First-principles data

[PBEsol] AlScTa2O8 in P2, +1% uniaxial strain along [001]: distance from Sc to its farthest first-shell neighbor = 2.133 Å, ⟨ε⊥⟩ = -0.290 %
[PBEsol] TaPb2ScO6 in Amm2, +1.2% (010) biaxial strain: distance from Sc to its farthest first-shell neighbor = 2.163 Å, out-of-plane strain ε⊥ for the (010) orientation = -0.788 %
[PBE] ordered Sc0.8In0.2N in Immm, +0.8% (010) biaxial strain: distance from Sc to its farthest first-shell neighbor = 2.306 Å, out-of-plane strain ε⊥ for the (010) orientation = -0.529 %
[r2SCAN] ScYSi2O7 in C2, +3.6% (001) biaxial strain: distance from Sc to its farthest first-shell neighbor = 2.174 Å, out-of-plane strain ε⊥ for the (001) orientation = -3.749 %